DFT results

crystal; system; functional; remark; initial-state Bader charge of Ti (no core hole) [e]
bare, unpassivated (101) surface of the anatase polymorph of TiO2; "surface Ti atom (bonded to 5 O, and to N of the adsorbate; 0.7 Å below the adsorbate-free surface's top heavy atom; one of 2 alike) beside intact adsorbed SiH(NMe2)3, surface coverage 0.86 nm⁻²"; r²SCAN on r²SCAN+rVV10 geometries; at best metastable, as a reacted form is lower; 2.29